r2SCAN with HSE06's shift run on a-Si₀.₇Al₀.₁₆Zr₀.₁₄OxNy (N/(N+O) = 0.38) (remark: a learned potential made the glass) finished: theoretical Tauc-plot optical bandgap = 4.178 eV, index of refraction (n) for 633 nm light = 1.845
r2SCAN+rVV10 run on a-Ta₂O₅-BaO-TiO₂-GeO₂ (25.7 mol% BaO, 23 mol% TiO₂ and 16.2 mol% GeO₂, balance Ta₂O₅) (remark: a learned potential made the glass; this method failed its lab check; its conductivities tend to be low) finished: thermal conductivity at 300 K from Allen-Feldman theory = 0.602 W/m-K, heat diffusivity at 300 K = 0.282 mm²/s
r2SCAN+rVV10 run on a-S₄₃Ge₃₈Sb₁₉ (remark: a learned potential made the glass) finished: mass density ρm = 4.23 g/cm³
DFT (r2SCAN) run on a-Si₀.₃Zr₀.₁₁Te₀.₅₉O₂ (remark: a learned potential made the glass) finished: static relative permittivity εr = 14.624
r2SCAN+rVV10 run on a-S₇₁Se₁₉In₁₀ (remark: a learned potential made the glass; this method failed its lab check; its conductivities tend to be low) finished: Allen–Feldman thermal conductivity κAF at T = 100 K = 0.134 W/m-K, Allen–Feldman thermal conductivity κAF at T = 150 K = 0.143 W/m-K, Allen–Feldman thermal conductivity κAF at T = 200 K = 0.146 W/m-K, Allen–Feldman thermal conductivity κAF at T = 250 K = 0.148 W/m-K, Allen–Feldman thermal conductivity κAF at T = 400 K = 0.151 W/m-K, Allen–Feldman thermal conductivity κAF at T = 500 K = 0.151 W/m-K
r2SCAN+rVV10 run on amorphous Ti67Si21Hf12 oxide (remark: a learned potential made the glass) finished: isochoric specific heat capacity from harmonic phonons at 100 K = 0.207 J g⁻¹ K⁻¹, isochoric specific heat capacity from harmonic phonons at 150 K = 0.332 J g⁻¹ K⁻¹, isochoric specific heat capacity from harmonic phonons at 200 K = 0.433 J g⁻¹ K⁻¹, isochoric specific heat capacity from harmonic phonons at 250 K = 0.511 J g⁻¹ K⁻¹, isochoric specific heat capacity from harmonic phonons at 300 K = 0.571 J g⁻¹ K⁻¹, isochoric specific heat capacity from harmonic phonons at 400 K = 0.653 J g⁻¹ K⁻¹
hybrid DFT (HSE06) run on a-Al₀.₂₅Hf₀.₁₂₅O₀.₆₂₅, Mg_Al center, mean value for the sites sampled (remark: this method missed its lab check; a learned potential made the glass; only 1 of 6 sites gave a value) finished: vertical CTL (-1 → 0) vs. VBM = -0.10 eV, energy separation from the vertical -1 → 0 level up to the conduction band edge = 5.83 eV
r2SCAN+rVV10 run on amorphous Al84Hf16 oxide (remark: a learned potential made the glass) finished: dens. = 4.442 g/cm³, Young's modulus = 159.453 GPa, average coordination number of the cations = 4.864, mean bond length = 1.868 Å, energy of formation ΔEf = -3.317 eV atom⁻¹
r2SCAN with HSE06's shift run on amorphous Sb25Te75 (remark: a learned potential made the glass) finished: index of refraction (n) for 1550 nm light = 5.225
r2SCAN+rVV10 run on a-Te₄₄S₃₂Ge₂₄ (remark: a learned potential made the glass; the alloy has partly unmixed; this method failed its lab check; its conductivities tend to be low) finished: Allen–Feldman thermal conductivity κAF at T = 600 K = 0.135 W/m-K
DFT (r2SCAN) run on a-Si₀.₇₉Al₀.₁₂Ti₀.₀₉OxNy (N/(N+O) = 0.37) (remark: a learned potential made the glass) finished: per-atom formation energy = -2.158 eV atom⁻¹
hybrid DFT (HSE06) run on a-Al₀.₂₅Si₀.₁₂₅O₀.₆₂₅, Cᵢ center (remark: this method missed its lab check; a learned potential made the glass; HSE06 spreads holes too much in silica; often inside a band) finished: standard deviation of the vertical 0 → -1 trap level above the valence band edge, taken over sites = 0.39 eV, standard deviation of the vertical -1 → -2 trap level above the valence band edge, taken over sites = 0.52 eV